DFT results

Formula & Symmetry & System & Functional & Minimum H-N distance [Å] & d(H–nearest ideal N site) [Å] & H hop length [Å] \\
\hline
NbN & P-6m2 & H diffusing interstitially, highest saddle point on the [001] migration path, H adjacent to 1 N & r²SCAN & 1.10 & 1.12 & 2.90 \\